Computed values

CaCu$_{6}$As$_{2}$ (calcium copper arsenide) (P4/mmm)
functional: revTPSS
density of states within about 0.2 eV of the Fermi level: 0.323 states/eV per atom